First-principles data

With rev-vdW-DF2, we obtain for the elementary step CCHCHCHCCHCHC* → CCHCHCHC* + CHCHC* on Rh(111) at an N precoverage of 4.0 nm⁻² (slab cell with a surface area of 1.01 nm²) (remark: the layer rearranges into a higher form than its reference, and a lower one may exist) a stretched C–C distance of the dissociating bond in the transition state of 2.03 Å, a modulus of the imaginary harmonic frequency of the transition structure on a rigid slab of 403 1/cm, a net QTAIM charge on the adsorbate in the transition state of -0.76 e and a zero-point energy contribution to the forward activation barrier of -0.09 eV.

With rev-vdW-DF2, we obtain for the reaction star-C4* → CCC* + C* on Ru(0001) (star-C4: three bare carbon atoms around a fourth) a stretched C–C distance of the dissociating bond in the transition state of 2.13 Å, a modulus of the imaginary harmonic frequency of the transition structure on a rigid slab of 425 1/cm, a net QTAIM charge on the adsorbate in the transition state of -1.50 e and a zero-point energy contribution to the forward activation barrier of -0.06 eV.

Calculations on the reaction CHC* → CH* + C* on Mo(321) with rev-vdW-DF2 yield a stretched C–C distance of the dissociating bond in the transition state of 2.03 Å, a modulus of the imaginary harmonic frequency of the transition structure on a rigid slab of 384 1/cm, a net QTAIM charge on the adsorbate in the transition state of -1.75 e and a zero-point energy contribution to the forward activation barrier of -0.06 eV.

With rev-vdW-DF2, we obtain for the elementary step cyclo-C5* → CCCCC* on the Ir(111) surface (ring-C5: a ring of bare carbon atoms) a stretched C–C distance of the dissociating bond in the transition state of 2.06 Å, a modulus of the imaginary harmonic frequency of the transition structure on a rigid slab of 305 1/cm, a net QTAIM charge on the adsorbate in the transition state of -1.03 e and a zero-point energy contribution to the forward activation barrier of -0.04 eV.